Computed values

Calculations on the reaction O-[C3H9Si]* + TiBr4 → O-TiBr3* + [C3H9Si]Br at a full inhibitor layer of (dimethylamino)trimethylsilane (bound by SiMe3(NMe2) + H* → SiC3H9* + C2H7N; 0.7 per nm²) on methylated amorphous SiO2 (a model of SiOCH), with 2.8 Si-CH3 and 1.4 OH per nm² (1.45 nm² cell, gas at 10 Pa) with transition-state theory on r2SCAN+rVV10 (remark: not checked against measurements; one patch of a glass that a learned potential made; the slab may have a lower form; with estimated vibrations) yield a log10 of the first-order pre-exponential factor for reaction of the adsorbed species in s⁻¹ at 400 °C of 13.1 and a log10(k/s⁻¹) from the adsorbed state at 400 °C of -0.4.

Calculations on the gas-phase dissociation EtPO3H2 → CH3CH2P(O)OH + OH (parent molecule: ethylphosphonic acid) with CCSD(T)//ωB97X-D3(BJ) (remark: not checked against measurements) yield a bond dissociation energy at 0 K of 5.15 eV.

Calculations on a B-for-As substitution (B_As) in monoclinic As₂Se₃ [P2₁/c] (4e position, CN = 3 (Se), average neighbour distance 2.42 Å) with HSE06 (remark: a further charge may be stable; a charge may not be stable) yield a highest stable charge q of 0.00 e.

Calculations on an O atom (bonded to 2 In, 1 Ga and 1 Zn at 1.90 to 2.31 Å) in a-In–Ga–Zn–O with cation ratio In:Ga:Zn = 4:2:3 (no defects, quench #5) with r2SCAN with semicore states (remark: such values missed their lab check; a learned potential made the glass) yield a nuclear quadrupole coupling constant C_Q of ¹⁷O of 1.87 MHz.

Calculations on hexagonal lithium zinc germanide Li₂ZnGe [P6₃/mmc] (r²SCAN geometry) with HSE06 yield a G/A (ballistic) across (0001) of 0.0604 ×10¹⁵ S/m², a G/A (ballistic) across (101̄0) of 0.161 ×10¹⁵ S/m², a G/A (ballistic) across (112̄0) of 0.161 ×10¹⁵ S/m² and a G/A (ballistic) across (101̄1) of 0.151 ×10¹⁵ S/m².

Calculations on the reaction Ir(Cp)* → Ir(cyclo[CCHCHCHCH])* + H* on Ir(111) with optB88-vdW//rev-vdW-DF2 (remark: the same calculation in rev-vdW-DF2 missed its lab check) yield an energy barrier for the surface reaction from the adsorbed initial state of 1.51 eV.

With transition-state theory on ωB97M-V//r2SCAN+rVV10, we obtain for the reaction AsH3(g) + Cl* → AsH2* + HCl(g) (exchange with a surface group; the two bonds swap partners) at a surface Ge atom next to Ge on Si(001)-2x1:Cl (surface supercell of 2.36 nm²) (remark: not checked against measurements) a log10 of the reaction rate per free site in s⁻¹ from the gas at 1 Torr and 400 °C of -3.5, a log10 of the reaction rate per free site in s⁻¹ from the gas at 1 Torr and 600 °C of -2.1, a log10 of the reaction rate per free site in s⁻¹ from the gas at 1 Torr and 800 °C of -1.2 and a log10 of the reaction rate per free site in s⁻¹ from the gas at 1 Torr and 1000 °C of -0.5.

Calculations on the prereaction complex for the ligand exchange MoCl₄(g) + Zn(C₂H₅)₂(g) → Mo(C₂H₅)Cl₃(g) + Zn(C₂H₅)Cl(g) (in the S = 1 spin state) with ωB97X-D3(BJ) yield a net spin population on the first reactant fragment of 1.93.

With HSE06, we obtain for Sn on La's site in hexagonal La2O3 [P-3m1] (in its lowest form at each charge) (remark: not checked against measurements) a shift of the defect formation energy on -1.5% hydrostatic volume change, q = +1, Fermi level pinned at the valence band maximum of -18 meV, a shift of the defect formation energy on +1.5% hydrostatic volume change, q = +1, Fermi level pinned at the valence band maximum of 2 meV, a formation energy at -2% (001) biaxial strain relative to the unstrained crystal, charge state +1, Fermi level at the valence band maximum of -274 meV, a formation energy at +2% (001) biaxial strain relative to the unstrained crystal, charge state +1, Fermi level at the valence band maximum of 259 meV, an E_form(ε = -1%) − E_form(ε = 0), uniaxial σ ∥ [100], q = +1, EF = EV, lowest-energy orientation of 1 meV and an E_form(ε = +1%) − E_form(ε = 0), uniaxial σ ∥ [100], q = +1, EF = EV, lowest-energy orientation of 24 meV.

Calculations on Al-site Mg at the [11̄0] symmetric tilt Σ3 (112) grain boundary in CsCl-type NiAl (area per solute atom of 0.80 nm²) with r2SCAN (remark: not checked against measurements) yield an energy of the solute at its most stable segregation site minus that on a substitutional site in bulk NiAl of -0.11 eV.

With HSE06 on r2SCAN geometries, we obtain for the Holt IDB on the (101̄0) plane of hexagonal indium phosphide InP [P6₃mc] (laterally translated relative to the ideal structure, repeat distance of 29 Å) (remark: not checked against measurements) a calculated bandgap narrowing of 0.345 eV, a VBM shift relative to the perfect crystal of 0.287 eV, an E_CBM − E_CBM(perfect crystal) of -0.058 eV and a calculated reference band gap, defect-free bulk of 1.414 eV.

With PBEsol on HSE06 geometries, we obtain for the complex formed by a substitutional S dopant and a substitutional B dopant (S_Si–B_Si) in diamond cubic Si [Fd3̄m] (charge 0, spin 1/2, about C3v symmetry, nucleus: Si with 4 Si at 2.36 Å, 9.33 Å from the atom with the most spin, mean of 3 alike) (remark: probably depends on the cell's size; rough, as it's sensitive to the k-mesh; the isotropic part lacks core polarization) a ²⁹Si isotropic hf coupling (Axx + Ayy + Azz)/3 of -18.5 MHz and an A_dip(²⁹Si) (A∥ = A_iso + 2A_dip) of -0.09 MHz.

Calculations on MgO [Fm-3m] (in shear on (110) along [001], other stresses relaxed) with r2SCAN yield a modulus of rigidity at low strain of 159 GPa.

Calculations on a surface O atom (bonded to 3 Al, and to Hf of the adsorbate; level with the adsorbate-free surface's top heavy atom; one of 3 alike) beside intact adsorbed Hf(NEtMe)4 on clean α-Al₂O₃(0001) (coverage 0.73 × 10¹⁴ cm⁻²) with PBEsol ΔSCF on r2SCAN+rVV10 geometries (remark: its lab check passed, but had no case like this) yield an O 1s binding energy (referenced to the vacuum level of the adsorbate-free surface, calibrated to one measured line) of 535.80 eV and a XPS chemical shift of O 1s from the substrate component of 0.34 eV.

Calculations on the gas-phase oxidative addition CoCp(CO) + CH4 → CoH(CH3)Cp(CO) with r2SCAN-D4//ωB97X-D3(BJ) (remark: the same calculation in ωB97M-V missed its lab check on transition metals' reaction enthalpies; a species has a lower, rearranged form; a species is a high-lying singlet, not what would really form) yield a ΔrH(298 K) of 7.6 kJ mol⁻¹.

With rev-vdW-DF2, we obtain for substitutional F on one Si site 0.4 Å below the Si-terminated ZrSi₂(021) surface (axes c < a < b, F relaxes off the site) (remark: this method missed its lab check on pure metals) a substitution energy ΔE_sub (F source: HF gas minus 0.5 H₂, Si sink: solid Si) of -1.02 eV and a solute segregation energy (zero at the corresponding site 5.3 Å deep, negative where this site is more stable) of -2.68 eV.

Calculations on MoO₂Cl₂ adsorbed on H-precovered Mo(110) with 10.7 H atoms per nm² (A = 1.12 nm²) with rev-vdW-DF2 (remark: the layer rearranges into a higher form than its reference, and a lower one may exist; it may split as it lands) yield a shortest bond between an Mo atom of the adsorbate and an Mo atom of the surface of 2.29 Å, a shortest interfacial Cl–Mo bond, adsorbate Cl to surface Mo of 2.67 Å, a shortest interfacial O–Mo bond, adsorbate O to surface Mo of 2.09 Å, a longest intra-adsorbate Mo-Cl bond length of 2.51 Å and a longest intra-adsorbate Mo-O bond length of 2.16 Å.

With ωB97X-D3(BJ), we obtain for the addition MoOCl₄(g) + SiH₂Cl₂(g) → Mo(SiH₂ClO)Cl₅(g) a r_Si–Cl (broken bond, product geometry) of 3.78 Å, a residual Si···Cl Mayer bond order in the product after cleavage of that bond of 0.00, a product Mo-Cl bond length (bond formed by the reaction) of 2.29 Å, a Mayer bond order of the product's new molybdenum–chlorine bond of 1.15, a product Si-O bond length (bond formed by the reaction) of 1.69 Å and a Mayer bond order of the product's new silicon–oxygen bond of 0.88.

Calculations on SiFCH3 adsorbed on Si/Ti-terminated Ti5Si3(0001) with rev-vdW-DF2 (remark: the program warned about an electronic state) yield a shortest interfacial C–Ti bond, adsorbate C to surface Ti of 2.63 Å, a shortest interfacial H–Ti bond, adsorbate H to surface Ti of 2.13 Å, a shortest interfacial Si–Ti bond, adsorbate Si to surface Ti of 2.43 Å, a shortest interfacial F–Ti bond, adsorbate F to surface Ti of 2.09 Å, a longest intra-adsorbate C-H bond length of 1.13 Å and a r(C–Si) within the adsorbate of 1.91 Å.

With r2SCAN, we obtain for H-decorated O vacancy near the interface of amorphous HfO₂ on amorphous InGaZn₄O₇ (1.8 Å from interface 1 on the amorphous InGaZn₄O₇ side) (remark: one site in one model; a lower structure may be missing; the passivant doesn't stay bonded at the defect; binding against interstitial H probably comes from the glass's unlike sites, not an attraction; not checked against measurements) a hydrogen binding energy with respect to interstitial H 5.8 Å into amorphous InGaZn₄O₇ (positive = bound), Fermi level in the middle of the amorphous InGaZn₄O₇ band gap of 0.32 eV.

Calculations on a shorted capacitor of polar (Pca21) HfO2 (001) between Nb-ended NbN(111) electrodes (8 cation planes thick, rock-salt NbN strained to fit the film, abrupt single-domain model, polarization counted from cubic fluorite, planes counted from the interface that the polarization points away from) with r2SCAN+rVV10 (remark: not checked against measurements) yield a local cation–anion polar displacement normal to the interface at cation plane 2 of 0.30 Å, a local cation–anion polar displacement normal to the interface at cation plane 3 of 0.31 Å, a local cation–anion polar displacement normal to the interface at cation plane 4 of 0.32 Å, a local cation–anion polar displacement normal to the interface at cation plane 5 of 0.32 Å, a local cation–anion polar displacement normal to the interface at cation plane 6 of 0.32 Å and a local cation–anion polar displacement normal to the interface at cation plane 7 of 0.32 Å.

With r2SCAN, we obtain for Ir on Ta's site in amorphous Ni50Ta50 (mean over sites) (remark: not checked against measurements; a learned potential made the glass; only 2 sites gave a value) a substitution energy relative to bulk Ir and bulk Ta of -1.16 eV.

With r2SCAN+rVV10//rev-vdW-DF2, we obtain for CH₂CN* → CH₂* + CN* on Al/Co-terminated CoAl(110) (remark: the same calculation in rev-vdW-DF2 missed its lab check; the energy of spin polarization is rev-vdW-DF2's; the slab's lower magnetic state isn't used) an energy barrier for the surface reaction from the adsorbed initial state of 1.01 eV.

Calculations on *BH₃ + *F → *BH₂ + *HF on W(110) with rev-vdW-DF2 (remark: not checked against measurements) yield a ΔE of reaction with adsorbates at infinite separation of 1.39 eV.